First-principles data

formula  symmetry  case  theory  result
ScGa2Al3N6  Cm  neutral Al vacancy (site 1 of 3), 36-atom cell, from the pure elements  DFT (PBEsol)  ΔEf 9.53 eV
tetragonal InGaAl2P4  P-42m  Pb substituting for In (Pb_{In}), site fraction 1/4  PBE+D3  total spin magnetic moment of the cell 0.909 μ_B; maximum site-projected spin moment 0.095 μ_B
hexagonal Ni2Ge  P6_3/mmc  (11-20) slab, 7.9 Å thick film  revPBE  work function Φ 4.51 eV
PbO  -  two-dimensional (2D) nanosheet  DFT (PBE)  a-axis lattice constant 4.048 Å; mean nearest-neighbour distance 2.352 Å; thickness between the outermost atoms 2.396 Å; O–neighbour distance averaged over the 4 closest atoms 2.352 Å